Simulation summary

We ran r²SCAN on Ba2CuZnSn2 [P-6m2] and found that its barium 5d density of states at the Fermi energy per eV per barium atom is 0.23, its copper 3d density of states at the Fermi energy per eV per copper atom is 0.14, its zinc 3d density of states at the Fermi energy per eV per zinc atom is 0.010, its tin 5s density of states at the Fermi energy per eV per tin atom is 0.012 and its tin 5p density of states at the Fermi energy per eV per tin atom is 0.69.